Calculations on a two-dimensional crystal of HfTe2 (P-3m1) (3-layer stack) with RPBE yield a mean density of states in a window of roughly ±0.2 eV centred on E_F of 0.266 states/eV per atom. With DFT-PBE, we obtain for the (10-10) facet of ZrVC2 (R-3m) (d_slab = 3.6 Å) a mean density of states in a window of roughly ±0.2 eV centred on E_F of 0.382 states/eV per atom.